DFT results

1. MgTiPd2 [Immm]: DFT (PBEsol) volume per atom 15.4 Å³ per atom
2. AlBSb2 [P-4m2]: DFT (PBEsol) ρ 5.034 g/cc, mean distance to the closest neighbouring atom 2.413 Å, a 3.978 Å, c 5.865 Å, average nearest-neighbor distance at the 2-coordinate Sb site 2.348 Å
3. 2H graphite (C), +2% uniaxial strain along [1-100]: r2SCAN+rVV10 lowest Γ-point phonon frequency excluding acoustic modes (imaginary reported as negative) 45.66 cm-1
4. Mg2Sc2Cu3Zn [P-4m2]: HSE06 hybrid DFT calculated energy band gap 0.00 eV
5. BaAlZn2 [Fm-3m]: optB88-vdW avg. Fermi velocity vF 9.089 10⁵ m/s
6. BeHgS2 [Cm], -0.75% biaxial strain in the (001) plane: r2SCAN meta-GGA calculated energy band gap 1.48 eV
7. BTeF [P3m1]: SOGGA calculated energy band gap 1.85 eV
8. VTiWSi6 [P2]: HSE06 hybrid DFT density of states within about 0.2 eV of the Fermi energy 0.290 states/eV per atom
9. MgCdZn2S4 [I-42m], -0.75% uniaxial strain along [110]: DFT (PBEsol) static dielectric constant 8.6
10. ZnSc2Hf [P4/mmm]: DFT (PBEsol) directionally averaged resistivity–mean free path product 14.42 10⁻¹⁶ Ω m², (ρλ)_ab 12.17 10⁻¹⁶ Ω m², c-axis resistivity–mean free path product 22.92 10⁻¹⁶ Ω m², Poisson's ratio (Voigt–Reuss–Hill average) 0.271, isotropic aggregate VP 4.470 km s⁻¹, S-wave velocity of the polycrystalline material 2.506 km s⁻¹
11. Ag3AuSn2 [P-3m1]: MS0 volume per atom 19.4 Å³ per atom
12. Ti4Si3GeTe4 [I-42m]: DFT (PBEsol) volume per atom 18.6 Å³ per atom